formula  case  functional  remark  result
zero-bias junction of FE Hf₀.₅Zr₀.₅O₂(001) (Pca2_1) with Ti-terminated TiN(111) on both sides  8 cation planes thick, ordered alloy, rock-salt TiN strained to fit the film, abrupt single-domain model, polarization counted from cubic fluorite, with 1/2 O added and 1/2 H added for each outermost cation at its top interface, polarized away from the top interface, planes counted from the interface that the polarization points away from  r2SCAN+rVV10  not checked against measurements; the film became distorted at an interface  average Bader charge of the cations in cation plane 1 2.60 e; average Bader charge of the cations in cation plane 2 2.67 e; average Bader charge of the cations in cation plane 3 2.67 e; average Bader charge of the cations in cation plane 4 2.67 e; average Bader charge of the cations in cation plane 5 2.67 e; average Bader charge of the cations in cation plane 6 2.63 e
wurtzite-phase Al₀.₆₇Sc₀.₃₃N(0001) layer between two platinum (111) contacts held at the same potential  8 cation planes thick, ordered alloy with zigzag chains of the rarer cation, fcc Pt strained to fit the film, abrupt single-domain model, polarized from bottom to top, with one added N atom in the layer of cation plane 7 from the bottom, one per 55 Å², neutral cell, planes counted from the interface that the polarization points away from  r2SCAN+rVV10  not checked against measurements  average Bader charge of the cations in cation plane 1 2.23 e; average Bader charge of the cations in cation plane 2 2.23 e; average Bader charge of the cations in cation plane 3 2.23 e; average Bader charge of the cations in cation plane 4 2.23 e; average Bader charge of the cations in cation plane 5 2.23 e; average Bader charge of the cations in cation plane 6 2.23 e
short-circuited Ir(111)/Hf₀.₅Zr₀.₅O₂(111)/Ir(111) capacitor with the film in the ferroelectric Pca2_1 phase  6 cation planes thick, ordered alloy, fcc Ir strained to fit the film, abrupt single-domain model, polarization counted from cubic fluorite, polarized from bottom to top, with one O vacancy just under cation plane 3 from the bottom (by its place in the cubic fluorite), on a site that is fourfold in the bulk, one per 45 Å², neutral cell, planes counted from the interface that the polarization points away from  r2SCAN+rVV10  not checked against measurements  average Bader charge of the cations in cation plane 1 2.57 e; average Bader charge of the cations in cation plane 2 2.66 e; average Bader charge of the cations in cation plane 3 2.65 e; average Bader charge of the cations in cation plane 4 2.66 e; average Bader charge of the cations in cation plane 5 2.67 e; average Bader charge of the cations in cation plane 6 2.53 e
zero-bias junction of FE HfO₂(001) (Pca2_1) with Zr-terminated ZrB₂(0001) on both sides  monodomain film of 8 cation layers, abrupt interfaces, ZrB₂ in the AlB₂ structure strained to match it, cubic fluorite as the nonpolar reference, layer 1 at the tail of the polarization vector  r2SCAN+rVV10  not checked against measurements  average Bader charge of the cations in cation plane 1 2.17 e; average Bader charge of the cations in cation plane 2 2.66 e; average Bader charge of the cations in cation plane 3 2.66 e; average Bader charge of the cations in cation plane 4 2.66 e; average Bader charge of the cations in cation plane 5 2.66 e; average Bader charge of the cations in cation plane 6 2.61 e
a shorted capacitor of wurtzite Zn0.67Mg0.33O (0001) between C-ended TaC(111) electrodes  8 cation planes thick, ordered alloy with zigzag chains of the rarer cation, rock-salt TaC strained to fit the film, abrupt single-domain model, planes counted from the interface that the polarization points away from  r2SCAN+rVV10  not checked against measurements  average Bader charge of the cations in cation plane 1 1.44 e; average Bader charge of the cations in cation plane 2 1.40 e; average Bader charge of the cations in cation plane 3 1.41 e; average Bader charge of the cations in cation plane 4 1.41 e; average Bader charge of the cations in cation plane 5 1.41 e; average Bader charge of the cations in cation plane 6 1.41 e
shorted metal-ferroelectric-metal structure of Pca2_1 Hf₀.₅Zr₀.₅O₂(001) with W(110) as top and bottom electrodes  8 cation planes thick, ordered alloy, bcc W strained to fit the film, abrupt single-domain model, polarization counted from cubic fluorite, with Sr in place of all the outermost cations and 1 O removed for each outermost cation at its top interface, polarized away from the top interface, planes counted from the interface that the polarization points away from  r2SCAN+rVV10  not checked against measurements  average Bader charge of the cations in cation plane 1 1.54 e; average Bader charge of the cations in cation plane 2 2.59 e; average Bader charge of the cations in cation plane 3 2.66 e; average Bader charge of the cations in cation plane 4 2.67 e; average Bader charge of the cations in cation plane 5 2.67 e; average Bader charge of the cations in cation plane 6 2.67 e
a shorted capacitor of polar (Pca21) ZrO2 (001) between Mo(110) electrodes  8 cation planes thick, bcc Mo strained to fit the film, abrupt single-domain model, polarization counted from cubic fluorite, with 1/2 O added and 1/2 H added for each outermost cation at its top interface, polarized toward the top interface, planes counted from the interface that the polarization points away from  r2SCAN+rVV10  not checked against measurements  average Bader charge of the cations in cation plane 1 2.45 e; average Bader charge of the cations in cation plane 2 2.68 e; average Bader charge of the cations in cation plane 3 2.68 e; average Bader charge of the cations in cation plane 4 2.68 e; average Bader charge of the cations in cation plane 5 2.68 e; average Bader charge of the cations in cation plane 6 2.68 e
a shorted capacitor of polar (Pca21) Hf0.5Zr0.5O2 (001) between Mo(110) electrodes  8 cation planes thick, ordered alloy, bcc Mo strained to fit the film, abrupt single-domain model, polarization counted from cubic fluorite, with Ta in place of the metal of the electrode's first plane at its top interface, polarized away from the top interface, planes counted from the interface that the polarization points away from  r2SCAN+rVV10  not checked against measurements  average Bader charge of the cations in cation plane 1 2.36 e; average Bader charge of the cations in cation plane 2 2.67 e; average Bader charge of the cations in cation plane 3 2.67 e; average Bader charge of the cations in cation plane 4 2.67 e; average Bader charge of the cations in cation plane 5 2.67 e; average Bader charge of the cations in cation plane 6 2.67 e
wurtzite-phase Zn₀.₆₇Mg₀.₃₃O(0001) layer between two molybdenum (110) contacts held at the same potential  8 cation planes thick, ordered alloy with zigzag chains of the rarer cation, bcc Mo strained to fit the film, single domain, planes counted from the interface that the polarization points away from  r2SCAN+rVV10  not checked against measurements; the electrode is strained by up to 5.3%; an interface reacted  average Bader charge of the cations in cation plane 1 1.15 e; average Bader charge of the cations in cation plane 2 1.39 e; average Bader charge of the cations in cation plane 3 1.40 e; average Bader charge of the cations in cation plane 4 1.40 e; average Bader charge of the cations in cation plane 5 1.40 e; average Bader charge of the cations in cation plane 6 1.40 e
a shorted capacitor of polar (Pca21) Hf0.5Zr0.5O2 (001) between RuAl(110) electrodes  8 cation planes thick, ordered alloy, CsCl-type RuAl strained to fit the film, abrupt single-domain model, polarization counted from cubic fluorite, with 1/2 O added for each outermost cation at its top interface, polarized away from the top interface, planes counted from the interface that the polarization points away from  r2SCAN+rVV10  not checked against measurements  average Bader charge of the cations in cation plane 1 2.59 e; average Bader charge of the cations in cation plane 2 2.67 e; average Bader charge of the cations in cation plane 3 2.67 e; average Bader charge of the cations in cation plane 4 2.67 e; average Bader charge of the cations in cation plane 5 2.67 e; average Bader charge of the cations in cation plane 6 2.67 e
short-circuited Au/PbTiO₃/Au heterostructure (tetragonal P4mm film, all layers (001)-oriented)  PbO-terminated, 17 cation planes thick, fcc Au electrodes lattice-matched to the film, sharp monodomain model, cation planes numbered from the interface P points away from  r2SCAN+rVV10  not checked against measurements; the electrode is strained by up to 5.7%  average Bader charge of the cations in cation plane 1 1.42 e; average Bader charge of the cations in cation plane 2 2.31 e; average Bader charge of the cations in cation plane 3 1.44 e; average Bader charge of the cations in cation plane 4 2.31 e; average Bader charge of the cations in cation plane 5 1.43 e; average Bader charge of the cations in cation plane 6 2.31 e
Hf₀.₅Zr₀.₅O₂ (tetragonal, P42/nmc, (100) orientation) between the Ta-terminated (111) faces of two TaN electrodes shorted together  8 cation planes thick, ordered alloy, clamped to the polar phase's lattice, pseudocubic indices, fourfold axis in the plane along the polar phase's long axis, rock-salt TaN strained to fit the film, abrupt single-domain model, planes counted from an interface, mean of both sides  r2SCAN+rVV10  not checked against measurements; some inner layers became distorted; an electrode reconstructed  average Bader charge of the cations in cation plane 1 2.21 e; average Bader charge of the cations in cation plane 2 2.66 e; average Bader charge of the cations in cation plane 3 2.67 e; average Bader charge of the cations in cation plane 4 2.67 e
(0001)-oriented wurtzite ZnO between short-circuited (110)-oriented RhAl electrodes  monodomain film of 8 cation layers, abrupt interfaces, RhAl in the CsCl structure strained to match it, layer 1 at the tail of the polarization vector  r2SCAN+rVV10  not checked against measurements; the electrode is strained by up to 6.0%  average Bader charge of the cations in cation plane 1 1.22 e; average Bader charge of the cations in cation plane 2 1.26 e; average Bader charge of the cations in cation plane 3 1.26 e; average Bader charge of the cations in cation plane 4 1.26 e; average Bader charge of the cations in cation plane 5 1.27 e; average Bader charge of the cations in cation plane 6 1.27 e